{"formula": "trigonal Fe7Ni2", "sg": "P-3m1", "xc": "PBEsol+SOC", "density of states within about 0.2 eV of the Fermi level [states/eV per atom]": 1.162, "largest spin moment on one atom [μB]": 2.608, "largest orbital moment on one atom, in size [μB]": 0.060}
{"formula": "monoclinic Cr2TaZrC4", "sg": "P2/m", "xc": "vdW-DF2", "remark": "not the ground state", "density of states within about 0.2 eV of the Fermi level [states/eV per atom]": 0.570, "spin polarisation near the Fermi level [%]": 44.27, "largest spin moment on one atom [μB]": 1.999}
{"formula": "tetragonal Ta3TiW2Pt2", "sg": "I4mm", "xc": "r²SCAN", "density of states within about 0.2 eV of the Fermi level [states/eV per atom]": 0.736}
{"formula": "RhCo", "sg": "C2/m", "xc": "GGA-PBEsol", "density of states within about 0.2 eV of the Fermi level [states/eV per atom]": 1.642, "mean Fermi velocity [10⁵ m/s]": 2.720, "spin polarisation near the Fermi level [%]": 1.08, "largest spin moment on one atom [μB]": 1.486}
{"formula": "V3Sb2", "sg": "R-3m", "xc": "DFT-LDA", "density of states within about 0.2 eV of the Fermi level [states/eV per atom]": 0.897}
{"formula": "hexagonal V2GaB", "sg": "P6_3/mmc", "case": "cell parameters taken from V2GaC", "xc": "DFT-LDA", "density of states within about 0.2 eV of the Fermi level [states/eV per atom]": 0.332}
{"formula": "Cu3In2Ag", "sg": "Amm2", "xc": "r²SCAN", "density of states within about 0.2 eV of the Fermi level [states/eV per atom]": 0.233}
{"formula": "hexagonal Zr6IrSe2", "sg": "P-62m", "xc": "optPBE-vdW", "remark": "doubtful: the k-mesh, or the interpolation on it, may be too coarse", "density of states within about 0.2 eV of the Fermi level [states/eV per atom]": 0.595}
{"formula": "Ge2Ga2S5", "sg": "P-3m1", "case": "-3.6% biaxial strain in the (0001) plane", "xc": "HSE", "density of states within about 0.2 eV of the Fermi level [states/eV per atom]": 0.094}
{"formula": "HfVSe3Te", "sg": "P3m1", "xc": "rVV10+SOC", "density of states within about 0.2 eV of the Fermi level [states/eV per atom]": 0.476, "largest spin moment on one atom [μB]": 1.295, "largest orbital moment on one atom, in size [μB]": 0.022}
{"formula": "trigonal TiTa3CN3", "sg": "P3m1", "xc": "vdW-DF3-opt1", "density of states within about 0.2 eV of the Fermi level [states/eV per atom]": 0.418}
{"formula": "cubic GaPbBi2", "sg": "Fm-3m", "case": "cell parameters taken from GaSnBi2", "xc": "rMS-RPBEl", "remark": "doubtful", "density of states within about 0.2 eV of the Fermi level [states/eV per atom]": 0.623, "mean Fermi velocity [10⁵ m/s]": 9.745}